Computed values

| crystal | symmetry | case | method | remark | result |
|---|---|---|---|---|---|
| barium yttrium silver telluride BaYAgTe₃ | Cmcm | substitutional Sr on the Ba site, 1 in 6 | HLE17 | - | calculated widest gap near the Fermi level 1.390 eV; calculated gap between filled and empty levels 1.390 eV |
| indium rhodium fluoride InRhF₆ | R3̄ | substitutional Ni on the Rh site, 1 in 4 | DD-RSH-CAM | doubtful | calculated widest gap near the Fermi level 4.571 eV; net spin moment of the cell 3 μB |
| zirconium platinum silicide Zr₄PtSi | P4/mcc | - | DFT-HSE06 | - | density of states within about 0.4 eV of the Fermi level 0.743 states/eV per atom |
| potassium lithium lutetium antimonide KLi₂LuSb₂ | P3̄m1 | - | DFT (LDA) | doubtful: it includes the strain energy of another functional's geometry | energy of formation -0.7 eV/atom |
| intermetallic Pd₂Ag₂Zn | I4/mmm | - | r²SCAN+SOC | - | volume 15 Å³/atom |
| calcium copper platinum germanide Ca₂Cu₄PtGe₃ | C222 | substitutional As on the Ge site (4-fold site), 1 in 9 | DFT-HSE06 | - | substitution energy -0.3 eV |
| intermetallic MoPd₁₂ | Im3̄ | neutral antisite Mo on the Pd sublattice, 26-atom cell | DFT-HSE06 | - | density of states within about 0.4 eV of the Fermi level 0.602 states/eV per atom |
| intermetallic Ta₂WMo | F4̄3m | neutral Mo vacancy, 32-atom cell | DFT-r2SCAN | - | density of states within about 0.4 eV of the Fermi level 0.783 states/eV per atom |
| Ga2SeS | Pm | - | HSE06+D3(BJ) | - | calculated band gap 2.1 eV |
| intermetallic VIrCoGa | F4̄3m | neutral vanadium vacancy, 32-atom cell, from the pure elements | DFT-r2SCAN | - | defect formation energy 2.7 eV |
| scandium zirconium tin carbide ScZrSnC | P6̄m2 | (112̄0) surface, 6.7 Å film | HSE03 | doubtful: it includes the strain energy of another functional's geometry | surface energy 1.8 J/m2 |
| intermetallic Pt₂Pd₂Ni₅ (100) surface | C2/m | 10.4 Å film | DFT-HSE06 | doubtful: it includes the strain energy of another functional's geometry | surface energy 1.8 J/m2 |
| BiSb₃SeTe₅ | - | 2D sheet | DFT-PBEsol | doubtful | electron affinity 4.3 eV |
| AgCrO3F | C2/m | N substituting for O (1-fold site), 1 in 12 | DFT (LDA) | - | calculated widest gap near the Fermi level 0.894 eV; calculated gap between filled and empty levels 0.275 eV |
| Sc₄PSe₂S | P2/m | neutral Se vacancy (site 2 of 2), 32-atom cell | r²SCAN-L | - | density of states within about 0.4 eV of the Fermi level 0.498 states/eV per atom |
| intermetallic Sc₃Pd₂PtSn₃ | P6̄ | - | TM | doubtful: it includes the strain energy of another functional's geometry | energy of mixing from ScPtSn and ScPdSn in the P-62m structure -4.815 meV/atom |